{"formula": "CaHfZrN₃", "sg": "P3m1", "case": "wavelength: 555, thickness: 200", "xc": "PBEsol, from the optical spectrum", "ħω_p (Drude) [eV]": 4.46}
{"formula": "Y₂Ti₃O₉", "sg": "P2₁2₁2₁", "xc": "DFT (r2SCAN)", "cell volume per atom [Å³/atom]": 12}
{"formula": "Ra₂PbTiO₆", "sg": "Amm2", "xc": "r2SCAN, averaged at 300 K, over all directions", "⟨m_h*⟩ [m_e]": 2.20}
{"formula": "half-Heusler ZrNiGe", "xc": "hybrid DFT (HSE06)", "HSE06 Fermi surface complexity factor for electrons": 5.5, "minimum eigenvalue of the electron effective mass tensor at the HSE06 level [m_e]": 0.50, "largest principal electron effective mass (HSE06) [m_e]": 0.50, "HSE06 minimum direct CB1–CB2 splitting near the CBM [eV]": 1.82, "assured Fermi surface complexity factor for electrons from HSE06": 5.5, "assured conduction-band density of states effective mass at the HSE06 level [m_e]": 1.57}
{"formula": "ordered GeSe₀.₅S₀.₅", "sg": "Pmc2₁", "xc": "r2SCAN+D4", "κ_L along the highest-κ direction at room temperature (r2SCAN, BTE) [W m-1 K-1]": 9.67}
{"formula": "La2Ni2I", "sg": "P-6m2", "xc": "DFT (r2SCAN)", "cell volume per atom [Å³/atom]": 26}
{"formula": "osmium disilicide (OsSi₂)", "sg": "Cmce", "xc": "DFT (r2SCAN)", "electronic dielectric permittivity ε_el (r2SCAN meta-GGA)": 15.43}
{"formula": "ordered Ba₀.₅Ca₀.₅LaOF₃", "sg": "Pmma", "xc": "DFT (r2SCAN)", "net magnetization [μB/atom]": 0.0}
{"formula": "Li₂InGa₂Ge₂As", "sg": "P3m1", "xc": "r2SCAN+rVV10", "incompressibility [GPa]": 59}
{"formula": "(201) NaSrTaWO₆ surface", "sg": "P4mm", "xc": "DFT (r2SCAN)", "surface energy per unit area [J/m²]": 1.2}
{"formula": "Sr₃PbSe₂S₂", "sg": "P4/mmm", "xc": "r2SCAN+rVV10", "computed bandgap [eV]": 1.6}
{"formula": "BP₃O₆N₂", "sg": "C2", "xc": "DFT (r2SCAN)", "net magnetization [μB/atom]": 0.0}
{"formula": "CdGeAsP", "sg": "I2₁2₁2₁", "xc": "hybrid DFT (HSE06)", "computed smallest direct gap [eV]": 1.05, "density [g/cc]": 5.07, "E_compound − E_competing phases [meV atom⁻¹]": 7}
{"formula": "Fe₂Pd", "sg": "I4/mmm", "xc": "DFT (r2SCAN)", "density [g/cc]": 9.14, "E_compound − E_competing phases [meV atom⁻¹]": 45, "cohesion energy [eV per atom]": 4.52, "total DOS at the Fermi energy [per eV per atom]": 0.82}
{"formula": "Sc₅HfTi₂N₈", "sg": "P2/m", "xc": "DFT (r2SCAN)", "shear modulus of elasticity [GPa]": 182, "E [GPa]": 434}
{"formula": "(100) WRuOs surface", "sg": "Ama2", "xc": "DFT (r2SCAN)", "surface energy per unit area [J/m²]": 2.7}